First-principles data

GGA-PBE predicts that ordered FeCuIn0.5Al0.5 in No. 187 (pressurized to 5 GPa) has a N(EF) of 1.001 states/eV per atom, a DOS spin polarization near EF of -64.99 % and a largest single-site spin moment (m_max) of 2.296 μ_B.

r²SCAN predicts that Sn2Si4C3Ge3 in No. 8 (+2.4% biaxial strain in (010), no Poisson relaxation) has an average DOS within approximately ±0.4 eV of the Fermi level of 0.162 states/eV per atom, an E(ε) − E(0) of 16.05 meV atom⁻¹ and a mean biaxial stress (tension positive) of 6.047 GPa.

SevenNet-0 (machine-learned potential) gives ZrVMnOs in No. 216 a volume of 15.3 Å³ per atom.

PBE0 predicts that CuAu-ordered In0.5Ga0.5Sb (remark: doubtful: the run may have ended in a false, metastable or unconverged electronic or spin state) has a computed bandgap of 0.38 eV. Experiment gives In0.5Ga0.5Sb (alloy, F-43m) a band gap of 0.34 eV.

rSCAN gives Ba2C in No. 166 (lattice fixed to that of Ba2N) a computed bandgap of 0.00 eV.

GGA-PBEsol predicts that ordered In0.5Ga0.5As0.5Sb0.5 in No. 6 (-1.5% (010) biaxial strain) has a lattice constant a of 7.361 Å, a length of lattice vector b of 4.366 Å, a lattice parameter c of 10.41 Å, a density of 5.675 g/cc, an average nearest-neighbor distance ⟨dNN⟩ of 2.540 Å and a shortest As nearest-neighbour distance of 2.432 Å.

GGA-PBEsol predicts that KAgTa2O6 in No. 155 has a formation energy from the elements of -2.39 eV/atom.

GGA-PBEsol predicts that Ba2SrTi3O9 in No. 65 ([100] axis strained uniaxially by -1.2%) (remark: doubtful) has a hole effective mass mh* harmonically averaged over directions of 1.132 m0.